Calculated properties

hexagonal AlIn2Hf6 (P-62m) | r2SCAN meta-GGA | distance between the nearest hafnium and aluminum atoms: 2.76 Å | distance between the nearest hafnium and indium atoms: 2.99 Å
cubic AlMn4Nb (F-43m) | r2SCAN meta-GGA | magnetic moment per atom: 0.0 Bohr magnetons per atom
tetragonal Au4AgSc5 (P4/mmm) | r2SCAN meta-GGA | average Bader volume of Sc: 11.2 Å^3 | average Bader volume of Ag: 26.8 Å^3 | average Bader volume of Au: 28.0 Å^3
Mg2Pd5Au (Pbam) | r2SCAN meta-GGA | avg. Im ε_inter for λ from 800 to 2500 nm: 25
orthorhombic Zr3MgN (Cmcm) | r2SCAN meta-GGA | C11: 255 GPa | C12: 62.0 GPa | C13: 65.0 GPa | C22: 142 GPa | C23: 68.1 GPa | C33: 183 GPa
cubic ScTlFr2F6 (Fm-3m) | r2SCAN meta-GGA | B/G ratio: 2.54 | longitudinal sound velocity: 3.01 km s⁻¹ | shear sound velocity: 1.53 km s⁻¹ | mean sound speed: 1.71 km s⁻¹ | Debye temp.: 185 K | κ_ph,min: 0.44 W/mK
rhombohedral Tl2LiRbCl8 (R32) | r²SCAN+rVV10 | electron eff. mass (ab plane): 0.63 m_e | electron mass parallel to the c-axis: 1.1 m_e
monoclinic NpMgEu2O6 (C2/m) | r²SCAN+U | magnetic moment per atom: 1.5 Bohr magnetons per atom
tetragonal CdK3Cl5 (I4/mcm) | r²SCAN+rVV10 | electron eff. mass (ab plane): 0.58 m_e | electron mass parallel to the c-axis: 0.56 m_e
monoclinic WV3Se8 (Cm) | r²SCAN+rVV10 | pressure derivative of the band gap: -67.2 meV/GPa | theoretical band gap volume deformation potential: 2.29 eV | theoretical logarithmic volume derivative of the minimum direct bandgap: 0.29 eV | d ln μ/d ln V of the magnetic moment μ: 0.87 | bulk modulus under hydrostatic loading: 34.1 GPa
Tl3Pb2SbS6 (C2/m), 121Sb Mössbauer spectrum | r²SCAN+rVV10 | δ_IS (Sb, rel. to InSb): 1.84 mm/s | electric quadrupole interaction parameter eQV_zz for antimony: -2.55 mm/s | zz component of the Sb electric-field-gradient tensor in its principal axis system: 5.83 ×10²¹ V/m² | η_Q(Sb): 0.19
orthorhombic Al4PdBa (Cmcm) | r2SCAN meta-GGA | plasma energy: 4.33 eV | rms Fermi velocity ⟨v_F²⟩^(1/2): 6.98 ×10⁵ m/s | electrical resistivity times electron MFP: 19.6 ×10⁻¹⁶ Ω m² | ω_p,min: 2.93 eV | largest intraband plasma frequency: 5.62 eV | ρλ product along the best axis: 11.6 ×10⁻¹⁶ Ω m²
rhombohedral Co8TaZrHf2 (R3m) | r2SCAN meta-GGA | bulk modulus: 191 GPa
monoclinic SnZrS3 (P2_1/m) | r²SCAN+rVV10 | C46: 2.3 GPa
tetragonal Sn2PdMgBa (P4/nmm) | r2SCAN meta-GGA | volume per atom: 27 Å^3/atom
trigonal PaPtFeO6 (P-31c) | r²SCAN+U | electron effective mass m*: 3.30 m_e